Simulation summary

| Compound | Space group | Theory | Mean interatomic distance between tungsten and its 12 nearest neighbouring atoms [angstrom] |
|---|---|---|---|
| Al16WMoTa2Ti4 | Pm, No. 6 | r²SCAN | 2.809 |